Calculated properties

triclinic C12H40As2Mn3N8S8 (P-1, no. 2) by r2SCAN+rVV10 shifted to the HSE06 gap => refractive index at 589 nm (at 34° from b) 1.88, refractive index at 589 nm (at 52° from c) 1.92, refractive index at 589 nm (at 34° from a) 1.95